Calculations on an As_N center in β-silicon nitride (charge 0, on the N site with 3 Si at 1.73 to 1.74 Å, atom: N with 3 Si at 1.75 to 1.76 Å, 4.8 Å from the defect) with r²SCAN yield a Bader charge of N (ground state) of -2.31 e and a change in the Bader charge of N (from the perfect crystal) of 0.00 e. With r²SCAN, we obtain for the P_N–H_i pair in wurtzite gallium(III) nitride (charge -1, atom: N with 4 Ga at 1.91 to 1.99 Å, 2.4 Å from the defect) a Bader charge of N (ground state) of -1.61 e and a change in the Bader charge of N (from the perfect crystal) of 0.00 e. With r²SCAN on r²SCAN+rVV10 geometries, we obtain for an N atom (in F2N; bonded to 2 F, and to C of the surface) of reacted NF3 (split into CH3F2N (with CH3 from the slab, with no bond to the surface) and F (on Si)) on SiO2(101) (α-cristobalite, 4.9 Si–CH3 nm⁻²) (coverage 0.61 per nm²) (remark: other products may be lower) a Bader charge of N (ground state) of 0.18 e. Calculations on an N atom (in C6H18HfN3; bonded to 2 C and Hf, and to Al of the surface; one of 2 alike) of the adsorbed product of the step Hf(NMe2)4 → Hf(NMe2)3* + NMe2* on clean AlN(10-10) surface (coverage 1.08 per nm²) with r²SCAN on r²SCAN+rVV10 geometries (remark: the product may have lower forms) yield a Bader charge of N (ground state) of -1.45 e, a Bader charge of N (with the core hole, counting its charge) of -1.29 e, an adsorbate's gain of Bader electrons with the core hole (which overstates the charge transfer) of 0.20 and a range of the initial-state N 1s shifts over the like atoms (highest less lowest) of 0.08 eV. With r²SCAN on r²SCAN+rVV10 geometries, we obtain for an N atom (bonded to 2 H and N, and to Ru of the surface) of intact adsorbed N2H4 on Ru(0001)-(1×1)-H with H in all fcc hollows (coverage 0.99 per nm²) a Bader charge of N (ground state) of -0.80 e, a Bader charge of N (with the core hole, counting its charge) of -0.98 e and an adsorbate's gain of Bader electrons with the core hole (which overstates the charge transfer) of 0.43.